Simulation summary

GGA-PBE gives TlCl (Pm-3m) (remark: without LO-TO splitting) a top optical phonon of 27 cm-1. Experimentally, it has a zone-centre TO phonon of 63 cm⁻¹ (infrared reflectivity oscillator fit).
GGA-PBEsol gives cubic SZO (#221) (remark: without LO-TO splitting) a top optical phonon of 570 cm-1.
PET-OMAD-S (machine-learned potential) predicts that zinc silicon nitride (#156) (uniaxial strain ∥ [1-100]: -1.6%) (remark: without LO-TO splitting) has a top optical phonon of 1007 cm-1.
GGA-PBEsol gives calcium iodide (#58) (uniaxial strain ∥ [010]: +0.8%) (remark: without LO-TO splitting) a top optical phonon of 193 cm-1.
GGA-PBE gives a 2D form of tantalum(IV) sulfide (remark: without LO-TO splitting) a top optical phonon of 364 cm-1.
DFT-LDA predicts that In3P2As (#44) (remark: without LO-TO splitting) has a top optical phonon of 332 cm-1.
GGA-PBEsol gives beryllium (#194) (remark: without LO-TO splitting) a top optical phonon of 699 cm-1.
PW91 gives CuAu-ordered InGaSb2 (#115) (remark: without LO-TO splitting) a top optical phonon of 191 cm-1.
DFT-LDA predicts that BiSbSTe2 (R3m) (remark: without LO-TO splitting) has a top optical phonon of 203 cm-1.
MACE-MPA-0 (machine-learned potential) predicts that lonsdaleite (carbon) (#194) (under biaxial strain of +1% in the (0001) plane) (remark: without LO-TO splitting) has a top optical phonon of 1219 cm-1. In the lab, unstrained C (diamond, Fd-3m) shows a highest zone-centre phonon of 1332 cm⁻¹ (single crystal, Raman).
DFT-LDA predicts that hexagonal close-packed osmium (under biaxial strain of +3% in the (11-20) plane) (remark: without LO-TO splitting) has a top optical phonon of 179 cm-1.
GGA-PBEsol gives scandium thallium sulfide (ScTlS2) (#194) (remark: without LO-TO splitting) a top optical phonon of 360 cm-1.